GGA-PBEsol run on MgLa2Pt3Zn4 (P-4m2), neutral La-on-Zn antisite (site 2 of 3), 30-atom cell finished: mean density of states in a window of roughly ±0.4 eV centred on EF = 0.543 states/eV per atom
GGA-PBEsol run on Pt₂CuAl (I4/mmm), point defect Ga_Al, substituted fraction x = 1/8 finished: mean density of states in a window of roughly ±0.4 eV centred on EF = 0.257 states/eV per atom
HSE06 run on VWPt₆ (P-6m2), point defect Au_Pt (site 2 of 2), substituted fraction x = 1/18 finished: mean density of states in a window of roughly ±0.4 eV centred on EF = 0.379 states/eV per atom
GGA-PBEsol run on La₂CoSi₂ (C2/m) finished: mean density of states in a window of roughly ±0.4 eV centred on EF = 0.848 states/eV per atom
r²SCAN run on HfTiMnRh (P4mm) finished: mean density of states in a window of roughly ±0.4 eV centred on EF = 0.335 states/eV per atom
GGA-PBEsol run on Ba₂MgCu₃Sb₄ (C222), point defect Au_Cu (4-fold site), substituted fraction x = 1/9 finished: mean density of states in a window of roughly ±0.4 eV centred on EF = 0.169 states/eV per atom
optB88-vdW run on TiMo₂TaSi₄ (Pmm2), vanadium atom occupying a Mo lattice site (next to 2 Mo, 6 Si and 4 Ta), substituted fraction x = 1/8 finished: mean density of states in a window of roughly ±0.4 eV centred on EF = 0.502 states/eV per atom
r2SCAN+SOC run on Ba₆IrO₂ (C2/m), point defect Ca_Ba (next to 3 O), substituted fraction x = 1/18 finished: mean density of states in a window of roughly ±0.4 eV centred on EF = 0.654 states/eV per atom